DFT results

According to CCSD(T)//ωB97X-D3(BJ), gaseous YCl2(SMe) (name: dichloro(methanethiolato)yttrium) (remark: not checked against measurements) has a vertical IP of 9.42 eV, an adiabatic IP of 8.72 eV, a vertical EA of 1.21 eV, an adiabatic electron affinity E_ea of 1.40 eV and a negative-ion vertical detachment energy of 1.55 eV.

According to transition-state theory on r2SCAN+rVV10, the reaction C5HF6O2* + H2O → Hhfac + OH* at a full inhibitor layer of hexafluoroacetylacetone (enol) (bound by Hhfac → C5HO2F6* + ½ H2; 2.7 per nm²) on bare (111) face of copper (10 Pa gas pressure, 1.48 nm² cell) (remark: this method missed its lab check on layers' densities and losses; includes a rearrangement of the surface) has a log10 of the site-normalized net reaction rate in s⁻¹ at 150 °C, with competing channels neglected of -3.0, a log10 of the site-normalized net reaction rate in s⁻¹ at 250 °C, with competing channels neglected of -1.6, a log10 of the site-normalized net reaction rate in s⁻¹ at 350 °C, with competing channels neglected of -1.2 and a log10 of the site-normalized net reaction rate in s⁻¹ at 450 °C, with competing channels neglected of -1.1.

According to harmonic transition-state theory on RPBE//rev-vdW-DF2, *MoO₂Cl₂ + *SiH₃ → *MoO₂Cl + *SiH₃Cl on Si-terminated Mo₃Si(110) has a common logarithm of the rate constant of the forward reaction in s⁻¹ per site, at 200 °C and unit coverages of 3.8, a common logarithm of the rate constant of the forward reaction in s⁻¹ per site, at 300 °C and unit coverages of 5.4, a common logarithm of the rate constant of the forward reaction in s⁻¹ per site, at 400 °C and unit coverages of 6.5 and a log10 of the backward rate constant in site⁻¹ s⁻¹ at 300 °C and unit coverages of -2.0.

At the ωB97M-V//ωB97X-D3(BJ) level, GeCl₃(NSi₂H₆)⁻(g) → GeCl₂(NSi₂H₆)⁻(g) + Cl(g) (remark: not checked against measurements) shows an energy change on dissociation at 0 K of 1.97 eV.